According to hybrid DFT (HSE06), the $\mathrm{Sr_{Zr}}$–$\mathrm{Sr_{Zr}}$ center in m-ZrO$_{2}$ (remark: the host may rearrange around Sr_Zr–Sr_Zr(0)) has a μ$_{spin}$(q = 0) of 0 Bohr magnetons.
According to RPA+ on HSE06's orbitals, Cu migration by the interstitial mechanism in Ga2O3 (β-phase, charge +2, unpaired electrons: 1) (remark: this method missed its lab check) has an E$_{mig}$ for diffusion along [0 1 0] of 0.24 eV.